DFT results

reaction SiH₃Cl* → SiH₃* + Cl* on Si-terminated CoSi₂(111) precovered with 1.8 PF₃ per nm², periodic surface cell of 1.12 square nanometres by r²SCAN+rVV10//rev-vdW-DF2 (remark: the same calculation in rev-vdW-DF2 missed its lab check on clean surfaces' barriers) -> activation energy from the adsorbed reactant 0.76 eV, activation barrier for the back reaction starting from separately adsorbed products 1.56 eV, apparent activation energy relative to the gas-phase reactant 0.41 eV, ΔΔE_TS (covered − clean, each vs. gas phase) -0.09 eV
rutile (titania), Ir-for-Ti substitution, total magnetic moment 2 μB for q = +3 and 3 μB for q = +2 by HISS (remark: the spin is unsure; the carrier changes its orbital on the way; depends on the cell's size; such barriers missed their lab check, and real ones can be far lower) -> ΔEb for e⁻ capture (Marcus), initial charge state +3 2.01 eV